compound	symmetry	theory	elastic shear modulus [GPa]	elastic modulus (E) [GPa]
GdHfNO₂	Pnma, #62	r²SCAN	99	254